First-principles data

* trigonal CCaN2Th2 [P-3m1]: r2SCAN with spin-orbit coupling E_inv (r2SCAN, negative for inverted bands) -0.03 eV
* rhombohedral MgP2Pb2 [R-3m]: r2SCAN with spin-orbit coupling E_inv (r2SCAN, negative for inverted bands) 0.41 eV
* cubic HgSnSr2 [Fm-3m]: r2SCAN with spin-orbit coupling E_inv (r2SCAN, negative for inverted bands) 0.01 eV
* rhombohedral AgInSe2 [R-3m]: r2SCAN with spin-orbit coupling E_inv (r2SCAN, negative for inverted bands) 0.49 eV
* rhombohedral AgNa2Sb [R3m]: r2SCAN with spin-orbit coupling E_inv (r2SCAN, negative for inverted bands) -0.03 eV
* monoclinic BiSe2 [C2/m]: r2SCAN with spin-orbit coupling E_inv (r2SCAN, negative for inverted bands) 0.55 eV
* rhombohedral Pb2Te3Tl2 [R-3m]: r2SCAN with spin-orbit coupling E_inv (r2SCAN, negative for inverted bands) 0.09 eV
* rhombohedral BiFPo [R-3m]: r2SCAN with spin-orbit coupling E_inv (r2SCAN, negative for inverted bands) -0.22 eV
* half-Heusler HfIrSb [F-43m]: r2SCAN with spin-orbit coupling E_inv (r2SCAN, negative for inverted bands) 1.26 eV
* orthorhombic HNa5Pb2 [Immm]: r2SCAN with spin-orbit coupling E_inv (r2SCAN, negative for inverted bands) -0.10 eV
* orthorhombic PbSr2 [Pnma]: r2SCAN with spin-orbit coupling E_inv (r2SCAN, negative for inverted bands) 0.29 eV
* hexagonal In2RaSb2 [P-6m2]: r2SCAN with spin-orbit coupling E_inv (r2SCAN, negative for inverted bands) -0.41 eV
* HgO [F-43m]: r2SCAN with spin-orbit coupling E_inv (r2SCAN, negative for inverted bands) -1.83 eV
* rhombohedral As2Pb2Sr [R-3m]: r2SCAN with spin-orbit coupling E_inv (r2SCAN, negative for inverted bands) -0.27 eV
* orthorhombic BaLi2Pb [Pmmn]: r2SCAN with spin-orbit coupling E_inv (r2SCAN, negative for inverted bands) 0.41 eV
* orthorhombic I4Pt [Cmmm]: r2SCAN with spin-orbit coupling E_inv (r2SCAN, negative for inverted bands) 0.16 eV
* rhombohedral CaGe2P2 [R-3m]: r2SCAN with spin-orbit coupling E_inv (r2SCAN, negative for inverted bands) 0.06 eV
* tetragonal CdPo [P42/mnm]: r2SCAN with spin-orbit coupling E_inv (r2SCAN, negative for inverted bands) -0.65 eV
* tetragonal BiCaK [P4/nmm]: r2SCAN with spin-orbit coupling E_inv (r2SCAN, negative for inverted bands) 1.17 eV
* cubic CdO [Fm-3m]: r2SCAN with spin-orbit coupling E_inv (r2SCAN, negative for inverted bands) 1.44 eV
* orthorhombic ClScTe [Pmmn]: r2SCAN with spin-orbit coupling E_inv (r2SCAN, negative for inverted bands) 1.11 eV
* SbCO2I3 [P4/mmm]: r2SCAN with spin-orbit coupling E_inv (r2SCAN, negative for inverted bands) -1.10 eV
* trigonal Bi2Po2Te [P-3m1]: r2SCAN with spin-orbit coupling E_inv (r2SCAN, negative for inverted bands) -0.90 eV
* BaMgPb [P4/nmm]: r2SCAN with spin-orbit coupling E_inv (r2SCAN, negative for inverted bands) -0.12 eV
* monoclinic S5SeTa2 [P21/m]: r2SCAN with spin-orbit coupling E_inv (r2SCAN, negative for inverted bands) -0.19 eV
* rhombohedral AsIrLa2 [R-3m]: r2SCAN with spin-orbit coupling E_inv (r2SCAN, negative for inverted bands) 0.06 eV
* zinc-blende InP [F-43m]: r2SCAN with spin-orbit coupling E_inv (r2SCAN, negative for inverted bands) 1.00 eV
* rhombohedral P2Pb2Sr [R-3m]: r2SCAN with spin-orbit coupling E_inv (r2SCAN, negative for inverted bands) 0.11 eV
* SbC2H2I3 [R-3m]: r2SCAN with spin-orbit coupling E_inv (r2SCAN, negative for inverted bands) -1.02 eV
* delafossite AgCoO2 [R-3m]: r2SCAN with spin-orbit coupling E_inv (r2SCAN, negative for inverted bands) 2.99 eV
* AcAs [Fm-3m]: r2SCAN with spin-orbit coupling E_inv (r2SCAN, negative for inverted bands) 0.26 eV
* tetragonal PdTl2 [I4/mcm]: r2SCAN with spin-orbit coupling E_inv (r2SCAN, negative for inverted bands) -1.05 eV